First-principles data

Task: estimate the HSE06 result for a Ge dangling bond back-bonded to three Ge atoms near the GeO₂/Ge(001) interface (1.5 Å into the Ge from interface 2, total charge 0, reaction: Ge• + H2 → Ge-H + H) (remark: one path at one site in one model; the released atom ends up bonded, not free; the reactants have a lower arrangement; not checked against measurements).
Answer: activation barrier in the forward direction 0.80 eV and energy change of the reaction (products minus reactants) 0.69 eV

Task: estimate the RPBE result for a Si dangling bond (backed by two O and one Si) near the interface of SiO2 on Si(111) (1.4 Å into the amorphous SiO2 from interface 1, total charge 0, reaction: Si• + H2 → Si-H + H) (remark: one path at one site in one model; the released atom ends up bonded, not free; an end point may not be fully relaxed; more than one step, with one saddle converged; the same calculation in HSE06 missed its lab check).
Answer: activation barrier in the forward direction 0.56 eV

Q: What does HISS give for an O vacancy near the interface of SiO₂ on Si₀.₇₅Ge₀.₂₅(001) strained to Si (0.9 Å into the Si0.75Ge0.25 from interface 1, total charge 0, reaction: Si-Si + H2 → Si-H + H-Si) (remark: one path at one site in one model; the reactants have a lower arrangement; not checked against measurements)?
A: The activation barrier in the forward direction is 1.58 eV and the energy change of the reaction (products minus reactants) is -0.75 eV.

Q: What does HISS give for an N vacancy near the interface of Si3N4 on the polar faces of GaN (1.2 Å into the amorphous Si3N4 from interface 1, the Ga face, (0001), of GaN against Si3N4, total charge +2, reaction: H in the N vacancy → the vacancy + H on a nearby anion) (remark: one path at one site in one model; a higher saddle may be missing; more than one step, with one saddle converged; not checked against measurements)?
A: The activation barrier in the forward direction is 2.61 eV.

Q: What does r2SCAN give for an O vacancy near the o-Hf₀.₅Zr₀.₅O₂(100)/a-SiO₂ interface (0.7 Å into the orthorhombic Hf0.5Zr0.5O2 from interface 1, total charge +2, reaction: H in the O vacancy + H on a nearby anion → the vacancy + H2) (remark: one path at one site in one model; not checked against measurements)?
A: The activation barrier in the forward direction is 1.04 eV, the reverse barrier is 0.26 eV and the energy change of the reaction (products minus reactants) is 0.78 eV.

Task: estimate the HSE06 result for an O vacancy near the interface of amorphous Al2O3 on bixbyite In2O3(001) (0.1 Å into the amorphous Al2O3 from interface 1, total charge +2, reaction: H in the O vacancy + H on a nearby anion → the vacancy + H2) (remark: one path at one site in one model; an end point may not be fully relaxed; may include a change elsewhere in the stack; more than one step, with one saddle converged; the reactants have a lower arrangement; not checked against measurements).
Answer: activation barrier in the forward direction 0.12 eV

Q: What does HSE06 give for a dangling bond on an Al atom bonded to three N, near Si₃N₄/polar-Al₀.₂₅Ga₀.₇₅N interfaces (0.7 Å into the Al0.25Ga0.75N from interface 1, the metal face, (0001), of Al0.25Ga0.75N against Si3N4, total charge +1, reaction: Al-H + H on an anion → bare Al + H2) (remark: one path at one site in one model; not checked against measurements)?
A: The activation barrier in the forward direction is 1.09 eV, the reverse barrier is 0.19 eV and the energy change of the reaction (products minus reactants) is 0.90 eV.

Task: estimate the HISS result for V_O defect in the interface region of a-SiO₂ on a-InGaZnO₄, interface model 2 (6.4 Å into the amorphous InGaZnO4 from interface 2, total charge +1, reaction: H in the O vacancy → the vacancy + H on a nearby anion) (remark: one path at one site in one model; not checked against measurements).
Answer: activation barrier in the forward direction 2.18 eV, reverse barrier 1.57 eV and energy change of the reaction (products minus reactants) 0.61 eV

Q: What does r2SCAN give for an O vacancy near the interface of Hf0.5Zr0.5O2/SiO2 on Si(001) (0.1 Å into the amorphous Hf0.5Zr0.5O2 from interface 2, the first interface of SiO2 with Hf0.5Zr0.5O2, total charge +1, reaction: H in the O vacancy → the vacancy + H on a nearby anion) (remark: one path at one site in one model; not checked against measurements)?
A: The activation barrier in the forward direction is 1.86 eV.

Q: What does HSE06 give for a near-interface Si dangling-bond defect (two Ge neighbors, one O neighbor) in HfO₂/SiO₂/strained Si₀.₇₅Ge₀.₂₅(001) (lattice-matched in plane to Si) (0.4 Å into the Si0.75Ge0.25 from interface 4, the lower (001) face of Si0.75Ge0.25 against SiO2, total charge 0, reaction: Si-H → bare Si + H on a nearby anion) (remark: one path at one site in one model; this method missed its lab check)?
A: The activation barrier in the forward direction is 2.60 eV.

Q: What does HISS give for a C dangling bond (three Si back bonds) near the interface of SiO₂ with the polar faces of 4H-SiC (0.8 Å into the 4H-SiC from interface 2, the C face, (000-1), of 4H-SiC against SiO2, total charge +1, reaction: among the atoms of C-H + H in a bond of the channel, a step that breaks C-H and Si-H and forms C-H and C-Si) (remark: one path at one site in one model; a more direct path may be much lower; the reactants have a lower arrangement; the same calculation in HSE06 missed its lab check)?
A: The activation barrier in the forward direction is 0.85 eV.

Q: What does HSE06 give for non-defect O atom near the interface of a-In₂O₃ with an a-HfO₂ overlayer (2.6 Å into the amorphous In2O3 from interface 2, total charge +1, reaction: O-H → H on another O, sought towards the channel's middle) (remark: one path at one site in one model; an end point may not be fully relaxed; may include a change elsewhere in the stack; not checked against measurements)?
A: The activation barrier in the forward direction is 0.09 eV.